First-principles data

We ran rev-vdW-DF2 on CF2C(O)CC(CF2)O on η2-CuAl(001), Al/Cu termination, axes chosen so that b < c < a and found that its nearest-neighbour O_ads–Al_surf distance is 1.78 Å, its nearest-neighbour C_ads–Al_surf distance is 2.01 Å, its nearest-neighbour C_ads–Cu_surf distance is 2.23 Å, its maximum O-C bond length within the adsorbate is 1.35 Å, its maximum C-C bond length within the adsorbate is 1.49 Å and its maximum C-F bond length within the adsorbate is 1.38 Å.